NaPd3O4 [Pm-3n], DFT-r2SCAN optimised crystal structure; HSE06 + Boltzmann transport with a constant mean free path (remark: the same calculation in r2SCAN missed its lab check); ordinary Hall effect (OHE) coefficient at 295 K (weak field, negative for electrons): 0.994 ×10⁻¹⁰ m³/C
gas-phase dissociative ionization e⁻ + TaCl4(NEtMe) → TaCl4⁺ + NEtMe + 2 e⁻; ωB97M-V//ωB97X-D3(BJ) (remark: not checked against measurements); thermochemical threshold Eth(0 K): 10.42 eV